Simulation summary

* Al2TeSe (R3m): r²SCAN+rVV10 conduction-band effective mass 0.37 m_e
* ordered In0.5Ga0.5S, 2D form, ε_biax = -0.5% in plane: DFT-r2SCAN conduction-band effective mass 0.23 m_e
* Sc3GaAl2N6 (Amm2, no. 38), under biaxial strain of +2.4% in the (100) plane, other dimensions fixed: DFT-r2SCAN conduction-band effective mass 0.33 m_e
* Sc2TaBiO8 (I-4, no. 82): DFT-r2SCAN conduction-band effective mass 1.34 m_e
* ordered W0.5Mo0.5S2 (C2/m, no. 12), at 6 GPa: PBE+D3(BJ) (remark: doubtful) conduction-band effective mass 0.48 m_e
* GaAl6Sb7 (I-4m2), -0.5% biaxial strain in the (001) plane: DFT-PBE (remark: doubtful) conduction-band effective mass 0.16 m_e
* Ba2SrTi3O9 (Pm, no. 6), (001)-plane biaxial strain: +1.2%: r²SCAN+rVV10 conduction-band effective mass 0.66 m_e
* Sn4S7Se (R3m), -0.75% uniaxial strain along [1-100]: DFT-PBE conduction-band effective mass 0.42 m_e